Q: What does ωB97X-D3(BJ) give for gaseous Mo(NtBu)2Me (name: bis(tert-butylimido)(methyl)molybdenum)?
A: The zero-point energy E$_{ZP}$ is 7.889 eV.

Q: What does ωB97X-D3(BJ) give for gaseous Sn(SiH3)⁻ (triplet, anion of: (silyl)tin)?
A: The zero-point energy E$_{ZP}$ is 0.631 eV, the lowest normal-mode frequency (harmonic) is 283 cm^-1 and the highest harmonic frequency ω$_{max}$ is 2089 cm^-1.

Q: What does ωB97X-D3(BJ) give for gaseous NiPr⁺ (doublet, rearranged, cation of: isopropylnitrene)?
A: The zero-point energy E$_{ZP}$ is 2.582 eV.

Q: What does ωB97X-D3(BJ) give for gaseous TiCpMe (name: (cyclopentadienyl)(methyl)titanium)?
A: The zero-point energy E$_{ZP}$ is 3.198 eV.

Q: What does ωB97X-D3(BJ) give for gaseous InCp (name: (cyclopentadienyl)indium)?
A: The zero-point energy E$_{ZP}$ is 2.267 eV.

Q: What does ωB97X-D3(BJ) give for gaseous RuBr2 (name: ruthenium dibromide)?
A: The zero-point energy E$_{ZP}$ is 0.040 eV.

Task: estimate the ωB97X-D3(BJ) result for gaseous RuO2⁻ (doublet, anion of: ruthenium dioxide).
Answer: zero-point energy E$_{ZP}$ 0.128 eV

Q: What does ωB97X-D3(BJ) give for gaseous LiH (name: lithium hydride)?
A: The zero-point energy E$_{ZP}$ is 0.089 eV and the harmonic vibrational frequency is 1431 cm^-1.

Task: estimate the ωB97X-D3(BJ) result for gaseous CH2FCH2F (name: 1,2-difluoroethane).
Answer: zero-point energy E$_{ZP}$ 1.674 eV, lowest normal-mode frequency (harmonic) 148 cm^-1 and highest harmonic frequency ω$_{max}$ 3137 cm^-1

Task: estimate the ωB97X-D3(BJ) result for gaseous RhCl(CO)2⁻ (doublet, anion of: dicarbonylchlororhodium).
Answer: zero-point energy E$_{ZP}$ 0.435 eV, lowest normal-mode frequency (harmonic) 30 cm^-1 and highest harmonic frequency ω$_{max}$ 2032 cm^-1

Q: What does ωB97X-D3(BJ) give for gaseous Al(CF3)Cl (name: chloro(trifluoromethyl)aluminium)?
A: The zero-point energy E$_{ZP}$ is 0.404 eV, the lowest normal-mode frequency (harmonic) is 26 cm^-1 and the highest harmonic frequency ω$_{max}$ is 1167 cm^-1.

Task: estimate the ωB97X-D3(BJ) result for gaseous Mg(SiH3)Cl⁺ (doublet, cation of: chloro(silyl)magnesium).
Answer: zero-point energy E$_{ZP}$ 0.666 eV, lowest normal-mode frequency (harmonic) 38 cm^-1 and highest harmonic frequency ω$_{max}$ 2309 cm^-1

Q: What does ωB97X-D3(BJ) give for gaseous IF5 (name: iodine pentafluoride)?
A: The zero-point energy E$_{ZP}$ is 0.321 eV, the lowest normal-mode frequency (harmonic) is 189 cm^-1 and the highest harmonic frequency ω$_{max}$ is 723 cm^-1.

Task: estimate the ωB97X-D3(BJ) result for gaseous MoCl(NH2)⁻ (sextet, anion of: amidochloromolybdenum) (remark: a ground state's spin is unsure).
Answer: zero-point energy E$_{ZP}$ 0.645 eV, lowest normal-mode frequency (harmonic) 70 cm^-1 and highest harmonic frequency ω$_{max}$ 3594 cm^-1

Task: estimate the ωB97X-D3(BJ) result for gaseous BH(AsH3)⁻ (doublet, rearranged, anion of: (arsine)hydridoboron).
Answer: zero-point energy E$_{ZP}$ 0.885 eV, lowest normal-mode frequency (harmonic) 85 cm^-1 and highest harmonic frequency ω$_{max}$ 2555 cm^-1

Q: What does ωB97X-D3(BJ) give for gaseous SiMe3(vinyl) (name: vinyltrimethylsilane)?
A: The zero-point energy E$_{ZP}$ is 4.198 eV.

Q: What does ωB97X-D3(BJ) give for gaseous ScOF⁺ (doublet, cation of: fluorooxoscandium)?
A: The zero-point energy E$_{ZP}$ is 0.106 eV.

Task: estimate the ωB97X-D3(BJ) result for gaseous AlHBr2⁻ (doublet, anion of: dibromohydridoaluminium).
Answer: zero-point energy E$_{ZP}$ 0.225 eV

Task: estimate the ωB97X-D3(BJ) result for gaseous TaMeCl3⁺ (singlet, cation of: trichloro(methyl)tantalum).
Answer: zero-point energy E$_{ZP}$ 1.067 eV, lowest normal-mode frequency (harmonic) 110 cm^-1 and highest harmonic frequency ω$_{max}$ 3119 cm^-1

Q: What does ωB97X-D3(BJ) give for gaseous SnF2(NH2)⁺ (singlet, cation of: amidodifluorotin) (remark: a structure keeps a stray imaginary mode)?
A: The zero-point energy E$_{ZP}$ is 0.793 eV and the highest harmonic frequency ω$_{max}$ is 3691 cm^-1.

Task: estimate the ωB97X-D3(BJ) result for gaseous SnH3Ph (name: trihydrido(phenyl)tin).
Answer: zero-point energy E$_{ZP}$ 3.043 eV

Task: estimate the ωB97X-D3(BJ) result for gaseous TeMe (name: methyltellurium).
Answer: zero-point energy E$_{ZP}$ 0.958 eV, lowest normal-mode frequency (harmonic) 512 cm^-1 and highest harmonic frequency ω$_{max}$ 3180 cm^-1

Task: estimate the ωB97X-D3(BJ) result for gaseous B(SH)2⁻ (singlet, anion of: bis(sulfanyl)boron).
Answer: zero-point energy E$_{ZP}$ 0.564 eV, lowest normal-mode frequency (harmonic) 279 cm^-1 and highest harmonic frequency ω$_{max}$ 2368 cm^-1

Task: estimate the ωB97X-D3(BJ) result for gaseous AsCl2(OEt) (name: dichloro(ethoxy)arsine).
Answer: zero-point energy E$_{ZP}$ 2.015 eV

Q: What does ωB97X-D3(BJ) give for gaseous HfF4(PMe3) (name: tetrafluoro(trimethylphosphine)hafnium)?
A: The zero-point energy E$_{ZP}$ is 3.346 eV.

Task: estimate the ωB97X-D3(BJ) result for gaseous Al(iPr)2 (name: diisopropylaluminium).
Answer: zero-point energy E$_{ZP}$ 5.069 eV

Q: What does ωB97X-D3(BJ) give for gaseous CaI2⁺ (doublet, rearranged, cation of: calcium diiodide)?
A: The zero-point energy E$_{ZP}$ is 0.037 eV.

Q: What does ωB97X-D3(BJ) give for gaseous LaH3 (name: lanthanum trihydride)?
A: The zero-point energy E$_{ZP}$ is 0.341 eV.

Q: What does ωB97X-D3(BJ) give for gaseous InPhCl2⁺ (doublet, cation of: dichloro(phenyl)indium)?
A: The zero-point energy E$_{ZP}$ is 2.446 eV.

Task: estimate the ωB97X-D3(BJ) result for gaseous 1,2,4,5-C6H2F4⁻ (doublet, anion of: 1,2,4,5-tetrafluorobenzene) (remark: the ion is at best metastable).
Answer: zero-point energy E$_{ZP}$ 1.729 eV

Task: estimate the ωB97X-D3(BJ) result for gaseous SnF2Br2⁻ (doublet, anion of: dibromodifluorotin).
Answer: zero-point energy E$_{ZP}$ 0.126 eV, lowest normal-mode frequency (harmonic) 44 cm^-1 and highest harmonic frequency ω$_{max}$ 563 cm^-1

Q: What does ωB97X-D3(BJ) give for gaseous Zr(OEt)2⁻ (doublet, anion of: diethoxozirconium)?
A: The zero-point energy E$_{ZP}$ is 3.782 eV.